First-principles data

crystal & space group & case & functional & remark & A_iso(²⁵Mg) [MHz] & anisotropic ²⁵Mg hyperfine coupling constant b (A∥ = a + 2b) [MHz] \\
\hline
4H-SiC & P6_3mc, no. 186 & Mg–P complex (Mg_Si–P_C), 4H polytype, charge +1, spin 1, on the quasi-cubic site of C and the quasi-cubic site of Si, about Cs symmetry, nucleus: Mg with 4 C at 2.02 to 2.44 Å and 1 P at 2.36 Å, part of the defect, 2.11 Å from the atom with the most spin & hybrid DFT (HSE06) & the isotropic part lacks core polarization & -3.18 & -1.47 \\
monoclinic ZrO2 & P21/c & Mg on Zr's site next to a vacancy of O, charge -1, spin 1/2, on the O site with 3 Zr at a mean 2.09 Å, about C1 symmetry, nucleus: Mg with 6 O at 2.04 to 2.36 Å, part of the defect, 4.22 Å from the atom with the most spin & r2SCAN on HSE06 geometries & the isotropic part lacks core polarization & -2.30 & -0.33 \\
MgO & Fm-3m, no. 225 & N–vacancy complex (N_O–V_Mg), charge +1, spin 1, about Cs symmetry, nucleus: Mg with 5 O at 1.94 to 2.16 Å and 1 N at 2.17 Å, 2.17 Å from the atom with the most spin & r2SCAN on HSE06 geometries & the isotropic part lacks core polarization & 0.86 & -0.51 \\
theta-Al2O3 & - & Mg–N complex (Mg_Al–N_O), charge +1, spin 1/2, on the O site with 3 Al at a mean 1.83 Å and the Al site with 6 O at a mean 1.93 Å, about C1 symmetry, nucleus: Mg with 5 O at 1.94 to 2.08 Å, part of the defect, 2.75 Å from the atom with the most spin & r2SCAN on HSE06 geometries & the isotropic part lacks core polarization & 0.22 & -0.32 \\
wurtzite AlN & - & Mg–vacancy complex (Mg_Al–V_Al), charge -1, spin 3/2, about Cs symmetry, nucleus: Mg with 4 N at 2.00 to 2.03 Å, part of the defect, 2.02 Å from the atom with the most spin & PBEsol on HSE06 geometries & the isotropic part lacks core polarization & 0.95 & -0.16 \\
anatase (TiO2) & - & Mg–H complex (Mg_Ti–H_i), charge 0, spin 1/2, about Cs symmetry, nucleus: Mg with 6 O at 2.04 to 2.18 Å, part of the defect, 2.18 Å from the atom with the most spin & r2SCAN on HSE06 geometries & this charge is never the stable one; the isotropic part lacks core polarization & 1.46 & -0.22 \\
wurtzite ZnO & P6_3mc, no. 186 & Cu–Mg complex (Cu_Zn–Mg_Zn), charge +1, spin 1, about C1 symmetry, nucleus: Mg with 4 O at 1.95 to 1.97 Å, part of the defect, 3.29 Å from the atom with the most spin & r2SCAN on HSE06 geometries & the isotropic part lacks core polarization & 0.40 & -0.10 \\
HfZrO4 & Pc, no. 7 & Mg–Ta complex (Mg_Hf–Ta_Hf), polar orthorhombic phase, Hf and Zr in alternate (001) planes, charge -2, spin 1/2, about C1 symmetry, nucleus: Mg with 6 O at 2.07 to 2.30 Å, part of the defect, 3.59 Å from the atom with the most spin & hybrid DFT (HSE06) & the isotropic part lacks core polarization & 0.01 & -0.09 \\
quartz (SiO2) & P3_221, no. 154 & Hf–Mg complex (Hf_Si–Mg_Si), charge -1, spin 1/2, about C1 symmetry, nucleus: Mg with 4 O at 1.83 to 2.03 Å, part of the defect, 2.03 Å from the atom with the most spin & PBEsol on HSE06 geometries & HSE06, which gave the structure, may spread the hole too far; the isotropic part lacks core polarization & 3.34 & -0.21 \\
C & Fd-3m, no. 227 & Ge–Mg complex (Ge_C–Mg_C), charge +1, spin 1/2, about Cs symmetry, nucleus: Mg with 9 C at 1.83 to 2.12 Å and 1 Ge at 2.25 Å, part of the defect, 1.86 Å from the atom with the most spin & PBEsol on HSE06 geometries & the isotropic part lacks core polarization & 0.00 & -2.13 \\
wurtzite GaN & - & Mg–Mg complex (Mg_Ga–Mg_Ga), charge -1, spin 1/2, about Cs symmetry, nucleus: Mg with 4 N at 2.00 to 2.14 Å, part of the defect, 2.14 Å from the atom with the most spin & r2SCAN on HSE06 geometries & the isotropic part lacks core polarization & 4.51 & -1.18 \\
BN & F-43m, no. 216 & C–Mg complex (C_N–Mg_B), charge +1, spin 1/2, about C1 symmetry, nucleus: Mg with 3 N at 1.86 to 1.93 Å and 1 C at 1.92 Å, part of the defect, 1.93 Å from the atom with the most spin & DD-PBE0 on HSE06 geometries & probably depends on the cell's size; the isotropic part lacks core polarization & 10.5 & -2.21 \\